With ωB97M-V/SMD//B3LYP-D4, we obtain for the aqueous reaction Si(OH)₃-N(SiH₃)₂ + H₃PO₄ + H₃O⁺ (Si–N cleavage, silicon nitride cluster model) (3 additional explicit water molecules, 1 M preassociated etchant, associative pathway) (remark: this method missed its lab check) an electronic energy of the first saddle point (Si–O bond formation) measured from the separated reactants of -22.3 kJ/mol. With ωB97M-V/SMD//B3LYP-D4, we obtain for the aqueous cleavage of the Ti-N bond of Ti(OH)3-NH2 (a cluster model of the oxidised surface of a nitride of Ti) by H2O2 (keeping its O-O bond) (3 further explicit waters, etchant at 1 mol/L, a path on which the metal first binds the new group) (remark: this method missed its lab check; no saddle was found, so a constrained structure stands in for it; includes the metal's uptake of water; the metal may hold too few waters) an electronic energy of the first saddle point (Ti–O bond formation) measured from the separated reactants of -59.5 kJ/mol. With ωB97M-V/SMD//B3LYP-D4, we obtain for F⁻-induced Sn–N scission under aqueous conditions in the Sn(OH)₃-NHSn(OH)₃ cluster model of an oxidized tin nitride surface (plus 3 explicit H2O, etchant conc. 1 M, route beginning with attachment of the incoming group to the metal) (remark: this method missed its lab check; includes the metal's uptake of water; the metal may hold too few waters; forms with a further bridge, which can be much lower, were left out) an electronic energy ΔE of transition state 1 (hydrogen transfer and Sn–F bond formation) referenced to the free reactants of -162.9 kJ/mol. Calculations on the Ti-N bond-breaking reaction in wet etching of an oxidized titanium nitride surface (modeled as the cluster Ti(OH)₃-NH₂) by aqueous HCl (3 additional explicit water molecules, 1 M preassociated etchant, incoming ligand binds to the metal first) with ωB97M-V/SMD//B3LYP-D4 (remark: this method missed its lab check; includes the metal's uptake of water; the metal may hold too few waters) yield an electronic energy of the first saddle point (Ti–Cl bond formation) measured from the separated reactants of -92.0 kJ/mol, an electronic energy of the uncleaved intermediate with a new non-water group attached to the metal, relative to the sum of the isolated reactant energies of -109.8 kJ/mol and an electronic energy of the second transition state (Ti–N bond breaking) with respect to the isolated reactants of -71.9 kJ/mol.